Computed values

At the r²SCAN level, an O atom (bonded to 2 In, 1 Ga and 1 Zn; 2.64 Å from the defect) at interstitial H (charge +1; as a hydroxyl; nearest metals Zn at 2.6 Å, Ga at 2.7 Å, In at 2.7 Å, Zn at 2.7 Å and Zn at 2.8 Å) in a-InGaZnO4 (cooling rate 270 K/ps) (remark: not checked against measurements; a learned potential made the glass; without the cell's charged background, about 0.2 eV higher per unit of positive charge; with the core hole its sign may differ) shows an initial-state contribution to the O 1s binding energy shift from the average over O atoms in the defect-free film of -0.06 eV and an initial-state ΔBE(O 1s) vs. the same atom without the defect of 0.02 eV.
According to r²SCAN, an O atom (bonded to 1 In, 2 Ga and 1 Zn; 3.74 Å from the defect) at interstitial H (charge +1; as a hydroxyl; nearest metals Zn at 2.5 Å, Zn at 2.5 Å, Zn at 2.5 Å, Ga at 3.2 Å and Ga at 3.2 Å) in amorphous 1:2:1 indium-gallium-zinc oxide (remark: not checked against measurements; a learned potential made the glass; without the cell's charged background, about 0.2 eV higher per unit of positive charge; with the core hole its sign may differ) has an initial-state contribution to the O 1s binding energy shift from the average over O atoms in the defect-free film of 0.17 eV and an initial-state ΔBE(O 1s) vs. the same atom without the defect of 0.05 eV.
At the r²SCAN level, an O atom (bonded to 3 In and 1 Ga; 2.66 Å from the defect) at an O vacancy (charge +2; the missing O was bonded to 3 In; nearest metals In at 1.9 Å, In at 2.3 Å, In at 2.4 Å, In at 3.1 Å and Ga at 3.2 Å) in amorphous indium gallium oxide with an atomic In:Ga ratio of 1:1 (remark: not checked against measurements; a learned potential made the glass; without the cell's charged background, about 0.2 eV higher per unit of positive charge; with the core hole its sign may differ) shows an initial-state contribution to the O 1s binding energy shift from the average over O atoms in the defect-free film of 0.55 eV and an initial-state ΔBE(O 1s) vs. the same atom without the defect of 0.14 eV.
According to r²SCAN, an O atom (of a hydroxyl; neighbours In at 2.11 Å (which has 5 O), In at 2.15 Å (5 O); H at 0.990 Å; 0.99 Å from the defect) at interstitial H (charge +1; as a hydroxyl; nearest metals In at 2.6 Å, In at 2.6 Å, In at 2.7 Å, In at 3.2 Å and In at 3.5 Å) in amorphous 4:1:1 indium-gallium-zinc oxide (remark: not checked against measurements; a learned potential made the glass; the structure isn't a minimum in HSE06; without the cell's charged background, about 0.2 eV higher per unit of positive charge; with the core hole its sign may differ) has an initial-state contribution to the O 1s binding energy shift from the average over O atoms in the defect-free film of 0.41 eV and an initial-state ΔBE(O 1s) vs. the same atom without the defect of 0.87 eV.